thermal ALD of Al3Sc on Al/Sc-terminated Al3Sc(111) from Sc(Me-amd)3, then AlH3(N(CH3)3), doses: 10 Pa for 2 s then 100 Pa for 10 s, with 5 s purges, Me-amd: N,N'-dimethylacetamidinate by a mean-field microkinetic model on RPBE//rev-vdW-DF2 (worse than guessing on published processes) (remark: this model missed its lab check; the precursor already loosens a ligand as it lands; the model has no sink for the precursor's carbon, so any that stays limits growth; saturation is unsure, as dense layers rebuild the surface; the cycles deposit an excess of the co-reactant's metal; the co-reactant alone keeps depositing its own metal) => net Al growth per cycle (400 °C) 9.1e+06 atoms/nm², net Sc growth per cycle (400 °C) 0.00 atoms/nm²
hydrogenated amorphous silicon carbonitride (a-SiCN:H, 39 at.% H, Si₃₆N₂₂C₂₈H₅₄ cell), reaction Si-H + HF → Si-F + H2 of one molecule with one Si-H bond, cleavage of one 1.49 Å bond chosen for a low-lying transition state, between an attacked Si bonded to 1 H, 2 N and 1 C and a leaving H bonded to 1 Si by rev-vdW-DF2 on r2SCAN+rVV10 geometries (remark: barely checked against measurements; the glass is a bond-switching model; other bonds change too; probably about 0.2 eV too low, to judge by coupled cluster on molecules; the highest of 2 saddles) => transition-state energy (relative to the free gas and the empty glass) 0.50 eV, activation barrier (from the molecule's lowest state beside the bond) 0.87 eV
gas-phase reaction ZnH(OEt) → ZnH2 + MeCHO by r2SCAN-D4//PBE0-D3(BJ) (remark: not checked against measurements) => activation enthalpy at 298 K (one step) 125.5 kJ/mol
bare Pnma-NiSi(010) (shortest cell edge along b), Cl atom (bonded to Si of the surface; one of 3 alike) of reacted InCl3 (split into In (on Ni) and 3 × Cl (on Si)), adsorbed at a surface density of 0.89 × 10¹⁴ per cm² by PBEsol ΔSCF on r2SCAN+rVV10 geometries (remark: not checked against measurements; the thin slab distorts; the surface is metastable, as it has a lower form; other products may be lower) => core-level Cl 2p3/2 binding-energy shift (relative to Cl bonded to In in gaseous InCl3, after adding the adsorbate-free surface's work function) -2.35 eV